Computed values

| compound | space group | functional | result |
|---|---|---|---|
| HfZr2Pd4P4 | Pm | r2SCAN | number of electrons in occupied 5d states per Hf atom 3.0; occupied Hf 5d band centre relative to EF -3.42 eV; number of electrons in occupied 4d states per Zr atom 3.1; occupied Zr 4d band centre relative to EF -3.15 eV; number of electrons in occupied 4d states per Pd atom 9.2; occupied Pd 4d band centre relative to EF -3.96 eV |
| CuZn3 | P6_3/mmc | r2SCAN | number of electrons in occupied 3d states per Cu atom 9.8; occupied Cu 3d band centre relative to EF -3.51 eV; number of electrons in occupied 3d states per Zn atom 10; occupied Zn 3d band centre relative to EF -7.92 eV |
| SrCaPd2Zn2 | P-3m1 | r2SCAN | number of electrons in occupied 4d states per Pd atom 9.7; occupied Pd 4d band centre relative to EF -2.97 eV; number of electrons in occupied 3d states per Zn atom 10; occupied Zn 3d band centre relative to EF -7.42 eV |
| CaNpVO6 | P2_1/c | r2SCAN+U | number of electrons in occupied 2p states per O atom 4.7; oxygen 2p band centre (filled states only, valence band top at zero) -3.11 eV |
| La2Pd5Al3 | Ibam | r2SCAN | number of electrons in occupied 3p states per Al atom 2.0; occupied Al 3p band centre relative to EF -2.82 eV |
| La2AgIn3 | Cm | r2SCAN | number of electrons in occupied 5s states per In atom 1.1; occupied In 5s band centre relative to EF -5.78 eV; number of electrons in occupied 5p states per In atom 2.2; occupied In 5p band centre relative to EF -2.16 eV |
| Mg2CdPuO6 | R3 | r2SCAN+U | number of electrons in occupied 4d states per Cd atom 9.9; cadmium 4d band centre (filled states only, valence band top at zero) -6.83 eV; number of electrons in occupied 6d states per Pu atom 1.6; plutonium 6d band centre (filled states only, valence band top at zero) -3.93 eV; number of electrons in occupied 5f states per Pu atom 4.7; plutonium 5f band centre (filled states only, valence band top at zero) -2.02 eV |
| Ga3HfCl7 | Cm | r2SCAN+rVV10 | number of electrons in occupied 4s states per Ga atom 1.9; gallium 4s band centre (filled states only, valence band top at zero) -2.74 eV; number of electrons in occupied 4p states per Ga atom 0.9; number of electrons in occupied 5d states per Hf atom 2.4; number of electrons in occupied 3p states per Cl atom 5.4; chlorine 3p band centre (filled states only, valence band top at zero) -2.84 eV |
| Eu2Mo3O12 | C2/c | r2SCAN | number of electrons in occupied 2p states per O atom 4.7; oxygen 2p band centre (filled states only, valence band top at zero) -2.13 eV |
| Zn2InTeO6 | C2/c | r2SCAN | number of electrons in occupied 5s states per Te atom 1.2; tellurium 5s band centre (filled states only, valence band top at zero) -9.97 eV; number of electrons in occupied 5p states per Te atom 1.5; tellurium 5p band centre (filled states only, valence band top at zero) -7.12 eV; number of electrons in occupied 2p states per O atom 5.0; oxygen 2p band centre (filled states only, valence band top at zero) -4.67 eV |
| RbNaCd3S4 | Cm | r2SCAN+rVV10 | number of electrons in occupied 4p states per Rb atom 6.0; rubidium 4p band centre (filled states only, valence band top at zero) -10.32 eV; number of electrons in occupied 4d states per Cd atom 10; cadmium 4d band centre (filled states only, valence band top at zero) -7.76 eV; number of electrons in occupied 3p states per S atom 5.3; sulfur 3p band centre (filled states only, valence band top at zero) -1.76 eV |
| Tl2PbNpS4 | P2/m | r2SCAN+rVV10 | number of electrons in occupied 6s states per Tl atom 1.9; thallium 6s band centre (filled states only, valence band top at zero) -4.78 eV; number of electrons in occupied 6p states per Tl atom 0.9; number of electrons in occupied 6s states per Pb atom 1.9; lead 6s band centre (filled states only, valence band top at zero) -6.93 eV; number of electrons in occupied 6p states per Pb atom 1.5 |